Simulation summary

ordered Sc$_{0.125}$Al$_{0.875}$N in Cm, chromium substituting for scandium, an ordered alloy
functional: HSE06
remark: a charge may not be stable; this method missed its lab check
minimum stable charge state: -2 e

InAs, rhenium substituting for indium
functional: r2SCAN+rVV10 with HSE06 band edges
remark: this method missed its lab check
minimum stable charge state: 0.00 e

diamond (C), substitutional molybdenum dopant
functional: HSE06
minimum stable charge state: -1 e

hexagonal La2O3 in P-3m1, interstitial N
functional: HSE06
remark: a lower state may be missing; the guest may have taken a host atom's site; a further charge may be stable; this method missed its lab check
minimum stable charge state: -3 e